Simulation summary

Compound  Symmetry  Functional  Remark  Result
ScHf4NbSi4  No. 83  r²SCAN  -  states at the Fermi level 0.62 per eV per atom
Sc4ZrRu5  No. 123  r²SCAN  -  absorption of a small sphere in water (400 to 700 nm) 13 μm²/μm³; absorption of a small sphere in water (700 to 1350 nm) 9.5 μm²/μm³
Ca8Ag2Al  No. 12  r²SCAN  elastically unstable  elastic constant (C46) 4.8 GPa
GaSb-I  -  r²SCAN+rVV10  -  electrons per atom (filled shells, Ga 4s) 1.1; band centre from the valence band top (filled shells, Ga 4s) -7.04 eV; electrons per atom (filled shells, Ga 4p) 2.0; electrons per atom (filled shells, Sb 5s) 1.4; band centre from the valence band top (filled shells, Sb 5s) -9.71 eV; electrons per atom (filled shells, Sb 5p) 3.4
ReCl5  No. 14  r²SCAN+rVV10  -  volume 24.3 Å³/atom
Er6MnTe2  P-62m  r²SCAN+rVV10  -  formation energy -0.72 eV/atom
CrRh4Zn3  No. 123  r²SCAN  -  electrons per atom (filled shells, Cr 3d) 4.8; band centre from the Fermi level (filled shells, Cr 3d) -2.10 eV; electrons per atom (filled shells, Rh 4d) 8.6; band centre from the Fermi level (filled shells, Rh 4d) -2.32 eV; electrons per atom (filled shells, Zn 3d) 10; band centre from the Fermi level (filled shells, Zn 3d) -6.83 eV
Hf2CoSn2  No. 12  r²SCAN  -  electrons per atom (filled shells, Sn 5p) 3.0; band centre from the Fermi level (filled shells, Sn 5p) -3.39 eV